Simulation summary

[r²SCAN] Sr2CuAu6Sn (No. 12), Sn-119 Moessbauer spectrometry: isomer shift against CaSnO3 or SnO2 (Sn) = 1.80 mm/s, quadrupole splitting (Sn) = 0.65 mm/s, field gradient Vzz (Sn) = -7.43 ×10²¹ V/m², field gradient's asymmetry (Sn) = 0.57
[r²SCAN] ScZrSnC (P-3m1), 119Sn Mössbauer spectrum: isomer shift against CaSnO3 or SnO2 (Sn) = 2.16 mm/s, quadrupole splitting (Sn) = 2.81 mm/s, field gradient Vzz (Sn) = -34.0 ×10²¹ V/m², field gradient's asymmetry (Sn) = 0.00
[r²SCAN] LaPt2SnSb (P4/nmm), 119Sn Mössbauer spectrum: isomer shift against CaSnO3 or SnO2 (Sn) = 1.62 mm/s, quadrupole splitting (Sn) = 0.80 mm/s, field gradient Vzz (Sn) = -9.66 ×10²¹ V/m², field gradient's asymmetry (Sn) = 0.00
[r²SCAN] CsKSnF6 (P312), 119Sn Mössbauer spectrum: isomer shift against CaSnO3 or SnO2 (Sn) = -0.26 mm/s, quadrupole splitting (Sn) = -0.15 mm/s, field gradient Vzz (Sn) = 1.79 ×10²¹ V/m², field gradient's asymmetry (Sn) = 0.00
[r²SCAN] Ag6SnBi (No. 25), Sn-119 Moessbauer spectrometry: isomer shift against CaSnO3 or SnO2 (Sn) = 2.13 mm/s, quadrupole splitting (Sn) = -0.09 mm/s, field gradient Vzz (Sn) = 1.05 ×10²¹ V/m², field gradient's asymmetry (Sn) = 0.16
[r²SCAN] ScZr3Sn (No. 2), Sn-119 Moessbauer spectrometry: isomer shift against CaSnO3 or SnO2 (Sn) = 1.61 mm/s, quadrupole splitting (Sn) = 0.43 mm/s, field gradient Vzz (Sn) = -4.78 ×10²¹ V/m², field gradient's asymmetry (Sn) = 0.70
[r²SCAN+rVV10] KSn2Cl5 (I4/mcm), 119Sn Mössbauer spectrum: isomer shift against CaSnO3 or SnO2 (Sn) = 4.03 mm/s, quadrupole splitting (Sn) = -1.24 mm/s, field gradient Vzz (Sn) = 13.7 ×10²¹ V/m², field gradient's asymmetry (Sn) = 0.76
[r²SCAN] ZrTaSn (P4/nmm), 119Sn Mössbauer spectrum: isomer shift against CaSnO3 or SnO2 (Sn) = 1.59 mm/s, quadrupole splitting (Sn) = 0.34 mm/s, field gradient Vzz (Sn) = -4.06 ×10²¹ V/m², field gradient's asymmetry (Sn) = 0.00
[r²SCAN+rVV10] Tl5Sn3Br12 (No. 189), Sn-119 Moessbauer spectrometry: isomer shift against CaSnO3 or SnO2 (Sn) = 3.85 mm/s, quadrupole splitting (Sn) = -0.32 mm/s, field gradient Vzz (Sn) = 3.41 ×10²¹ V/m², field gradient's asymmetry (Sn) = 0.86
[r²SCAN] Sn(SO3)2 (No. 14), Sn-119 Moessbauer spectrometry: isomer shift against CaSnO3 or SnO2 (Sn) = -0.05 mm/s, quadrupole splitting (Sn) = -0.24 mm/s, field gradient Vzz (Sn) = 2.60 ×10²¹ V/m², field gradient's asymmetry (Sn) = 0.84
[r²SCAN] Ca2Pt3Ga4Sn (No. 115), Sn-119 Moessbauer spectrometry: isomer shift against CaSnO3 or SnO2 (Sn) = 1.76 mm/s, quadrupole splitting (Sn) = 0.83 mm/s, field gradient Vzz (Sn) = -9.98 ×10²¹ V/m², field gradient's asymmetry (Sn) = 0.00
[r²SCAN] Ca6Zn5Sn (No. 71), Sn-119 Moessbauer spectrometry: isomer shift against CaSnO3 or SnO2 (Sn) = 2.03 mm/s, quadrupole splitting (Sn) = 0.46 mm/s, field gradient Vzz (Sn) = -5.53 ×10²¹ V/m², field gradient's asymmetry (Sn) = 0.12